## clean (10-10) AlN, reaction Si2H6(g) → SiH3* + SiH3* (dissociative adsorption; SiH3 goes to the N atom and SiH3 to the Al atom) at two bonded surface atoms (bare Al and bare N), lateral cell size 1.23 nm²
r2SCAN+rVV10 results
remark: other bonds change too
Si-N distance at the transition state (a bond that the reaction forms): 1.74 Å
Si-Al distance at the transition state (a bond that the reaction forms): 2.56 Å
Si-Si distance at the transition state (a bond that the reaction breaks): 2.67 Å
lower bound on the transition state's imaginary frequency: 281 cm-1